Simulation summary

Calculations on Zr3TaSe8 [R-3m] with LDA yield an average DOS within approximately ±0.4 eV of the Fermi level of 0.330 states/eV per atom. Calculations on In2Au3Pd4 [C2/m, No. 12] with r2SCAN yield a theoretical E_gap of 0.00 eV. With LDA, we obtain for AlScY2O6 [R-3, No. 148] a theoretical widest gap in the density of states around EF of 4.261 eV and a theoretical HOMO-LUMO gap of 4.261 eV. With HSE06+D3(BJ), we obtain for an isolated sheet of BiTeSe4 [P-1, No. 2] (N = 2 layers) (remark: doubtful: the cells may differ in a second way, such as a distortion that only some of them made, so their differences needn't come from the stated change) an average DOS within approximately ±0.2 eV of the Fermi level of 0.339 states/eV per atom. Calculations on a neutral zinc-site vacancy (V(Zn)) in Zn3Mg4O7 [R3, No. 146] (28-site supercell) with MGGAC yield a theoretical widest gap in the density of states around EF of 3.862 eV and a theoretical HOMO-LUMO gap of 0.000 eV. With HISS, we obtain for the (11-20) surface of PbSnO3 [R-3c] (11.6 Å film) an E_vac − E_VBM of 6.72 eV. With PBEsol+D3, we obtain for NaKO [Cmmm, No. 65] (remark: doubtful: it includes the strain energy of another functional's geometry) a mixing energy relative to K2O and Na2O in the P42/mnm structure of 13.08 meV/atom. Calculations on ZnTl2F4(100) surface [I4/mmm, No. 139] (10.3 Å thick film) with PBEsol yield a γ_surf of 0.30 J/m^2. Calculations on ordered Sn0.5Si1.5GeC [P3m1, No. 156] with LDA yield an average DOS within approximately ±0.4 eV of the Fermi level of 0.133 states/eV per atom. With PBEsol, we obtain for manganese-site iron (Fe(Mn)) in RhMnBaP2 [I-4m2, No. 119] (on 1 of 5 sublattice sites) an average DOS within approximately ±0.4 eV of the Fermi level of 0.527 states/eV per atom. With PBEsol, we obtain for Hg substituting for Al in Sr3Al2Ge4 [C2/m] (1 in 6) a substitutional energy of 0.37 eV. Calculations on Pd3Ta(001) surface [P21/m, No. 11] (9.0 Å thick film) with r2SCAN yield a mean nearest-neighbour distance of 2.653 Å, a slab thickness between the outermost nuclei of 6.934 Å and a shortest interatomic distance of 2.577 Å. With PBEsol+DMFT, we obtain for fluorine-site sulfur (S(F)) (site 1 of 3) in MnSrF5 [C2/c, No. 15] (on 1 of 20 sublattice sites) (remark: not the ground state) a highest long-lived on-site d-electron moment in the paramagnetic (PM) phase of 3.922 μB and a largest instantaneous d-shell magnetic moment of 3.969 μB. With r²SCAN+D3(BJ), we obtain for TiKS2(11-20) surface [R3m, No. 160] (7.1 Å thick film) a theoretical smallest direct gap of 0.337 eV. With LDA, we obtain for the (100) surface of InAl2P2Sb [I-4m2] (8.2 Å film) an electron affinity (EA) of 4.19 eV. With PET-OMat-S (machine-learned potential), we obtain for PdK2Te2(100) surface [Immm, No. 71] (6.0 Å thick film) a γ_surf of 0.47 J/m^2. Calculations on tantalum-site germanium (Ge(Ta)) (13-fold site) in Ta2Se [P4/nmm, No. 129] (doped with 25% germanium) with HSE06+D3(BJ) yield an average DOS within approximately ±0.4 eV of the Fermi level of 0.396 states/eV per atom. With HISS, we obtain for PaCs2F7(001) surface [C2/c, No. 15] (10.4 Å thick film) a theoretical E_gap of 7.39 eV. Calculations on Mg2GeO4 [I41/amd, No. 141] with mBJ yield a median energy of optical transitions of 13.55 eV. Calculations on CuRbCl3(100) surface [I4/mmm, No. 139] (6.8 Å thick film) with HISS yield a theoretical E_gap of 1.07 eV. With r2SCAN, we obtain for V substituting for Ti (next to 4 Co, 4 Ru and 6 Ti) in Ti3RuCoCu [P4mm] (1 in 12) (remark: doubtful: it includes the strain energy of another functional's geometry) a substitutional energy of -0.09 eV. With r2SCAN, we obtain for a neutral Pd vacancy (site 1 of 2) in HfFePd6 [P63/mmc] (32-atom cell) an average outward relaxation of the first-neighbor shell around the defect of -0.033 Å and a maximum host-atom displacement Δr_max of 0.072 Å. Calculations on a (0001) film of TaRu3 (about 9 Å thick, with Al for the outermost Ru) with PBEsol yield a mean nearest-neighbour distance of 2.615 Å, a thickness t measured between outermost atomic centres of 6.861 Å and a distance from a substituent to the closest unsubstituted atom of the slab of 2.755 Å. Calculations on Al6Ga4PdAgLi6 [P-62m, No. 189] with PBEsol yield a transverse wave speed cT in a polycrystalline solid of 2.928 km/s and a Debye temperature from elastic constants of 389.4 K.